{"formula": "regular As-As bond with added 2 H near the interface of Al2O3 on As-terminated GaAs(001)", "case": "1.0 Å into the GaAs from interface 1, the upper As-terminated (001) face of GaAs against Al2O3", "xc": "DFT-r2SCAN", "remark": "one site in one model; shallow levels aren't counted", "charge state with the lowest formation energy at every Fermi level in the GaAs gap [e]": 0.00}